First-principles data

amorphous In-Ga-Zn oxide (In:Ga:Zn = 1:3:2), O atom (bonded to 2 In and 2 Zn; 3.70 Å from the defect) at an O vacancy (charge +2; the missing O was bonded to 1 In, 1 Ga and 2 Zn; nearest metals Ga at 2.0 Å, Zn at 2.1 Å, Zn at 2.5 Å, In at 2.7 Å and Ga at 3.5 Å)
functional: HSE06 on r2SCAN geometries
remark: such values missed their lab check; a learned potential made the glass; includes a lasting rearrangement of the glass
electric quadrupole coupling constant C_Q of the O-17 nucleus: -2.12 MHz

HfF4(100) with a single extra HfF4 formula unit, reaction Hf(Me2amd)2* + 2 F* → HfF2(Me2amd)2(g) (Me2amd = N,N'-dimethylacetamidinate) at the added Hf atom (originally bonded to 6 F), cell area 1.52 nm²
functional: HSE06-D3(BJ)//r2SCAN+rVV10
remark: not checked against measurements
desorption energy of the volatile etch product: 3.01 eV

an O vacancy near the interface of amorphous Al2O3 on ZnO(11-20), 0.5 Å into the amorphous Al2O3 from interface 1, at a site bonded to 2 Al + 1 Zn
functional: HSE06
remark: one site in one model; shallow levels aren't counted; a lower structure may be missing
thermodynamically stable charge state for all Fermi levels in the ZnO gap: 2 e

Cu (copper) (space group Fm-3m), substitutional Co-Mn pair (both on Cu sites), 108-site supercell, 3.57 Å apart on lattice sites 3.57 Å apart, 4 shared host neighbours, parallel moments
functional: RPBE on rescaled r2SCAN geometries
remark: the same calculation in r2SCAN missed its lab check on indium's pairs in Cu and Ag
binding energy Eb (positive values indicate an attractive interaction): 0.034 eV

θ-TaN(0001), with a full layer of NH in the places of the next N, Ta atom (in Cl3H2NTa; bonded to N and 3 Cl, and to N of the surface) of the adsorbed product of the step N-TaCl4* + NH2 → N-TaCl3(NH2)* + Cl (earlier: TaCl5 binds at N-H and loses Cl as HCl), adsorbed at a surface density of 1.12 × 10¹⁴ per cm²
functional: RPBE ΔSCF on r2SCAN+rVV10 geometries
remark: its lab check passed, but had no case like this; an idealized termination; the slab is probably too thin, so it may be 0.4 eV off; the product may have lower forms; less sure for a transition metal in a compound
ΔBE(Ta 4f7/2) vs. the substrate peak: 1.02 eV

In-Ga-Zn oxide (amorphous, 3:2:1 metal atomic ratio), O atom (bonded to 1 In, 1 Ga and 2 Zn; to 1 Ga and 2 Zn without the defect; 2.47 Å from the defect) at an O vacancy holding two H (charge 0; as two H on metals; the missing O was bonded to 2 In, 1 Ga and 1 Zn; nearest metals Zn at 1.7 Å, Ga at 2.0 Å, In at 2.8 Å, In at 2.8 Å and In at 3.2 Å)
functional: r²SCAN
remark: not checked against measurements; a learned potential made the glass; includes a lasting rearrangement of the glass; with the core hole its sign may differ
O 1s binding energy shift in the initial-state approximation, relative to the O mean in the pristine film: -0.01 eV
defect-induced initial-state shift in the O 1s binding energy of the same atom: -0.02 eV

In-Ga-Zn oxide (amorphous, 2:3:1 metal atomic ratio), O atom (bonded to 2 In and 2 Ga at 1.88 to 2.29 Å), non-defective cell, melt-quench realization 5
functional: r²SCAN
remark: such values missed their lab check; a learned potential made the glass
electric quadrupole coupling constant C_Q of the O-17 nucleus: -2.70 MHz
quadrupolar asymmetry parameter ηQ: 0.71

monoclinic Hf0.5Zr0.5O2 of space group P21/c doped with Al (3.12% of cation sites) and Gd (3.12% of cation sites), compensated by vacancies on 1.56% of O sites, zero stress, one Hf15Zr15AlGdO63 special quasirandom structure (SQS)
functional: r2SCAN+rVV10
CN_eff(Al): 4.9
average bond length of Al: 1.907 Å
CN_eff(Hf): 6.7
average bond length of Hf: 2.125 Å
CN_eff(Zr): 6.6
average bond length of Zr: 2.137 Å